Calculated properties

compound & space group & functional & result \\
\hline
Sn3As2SeS5 & P1 & DFT (PBEsol) & mean distance from Se to its nearest neighbour 2.454 Å \\
BaSrTiSeS3 & P21 & HSE06 hybrid DFT & mean distance from Se to its nearest neighbour 2.380 Å \\
Cs$_{2}$SrZn$_{2}$Se$_{2}$S$_{2}$ & C2/m, no. 12 & r2SCAN meta-GGA & mean distance from Se to its nearest neighbour 2.547 Å; mean distance from S to its nearest neighbour 2.274 Å \\
PdSe5 & P2/m & r2SCAN meta-GGA & mean distance from Se to its nearest neighbour 2.503 Å \\
Ag$_{2}$Hg$_{2}$P$_{2}$Se$_{7}$S & P1, no. 1 & r2SCAN meta-GGA & mean distance from Se to its nearest neighbour 2.227 Å \\
Mg2Ag4Si2SeS7 & Pm & DFT (PBEsol) & mean distance from Se to its nearest neighbour 2.269 Å; mean distance from S to its nearest neighbour 2.143 Å \\
NaTlSe$_{2}$S & Cm, no. 8 & DFT (PBEsol) & mean distance from Se to its nearest neighbour 2.274 Å \\
Y2In2SeS5 & Cm & r²SCAN+D3(BJ) & mean distance from Se to its nearest neighbour 2.760 Å; mean distance from S to its nearest neighbour 2.502 Å \\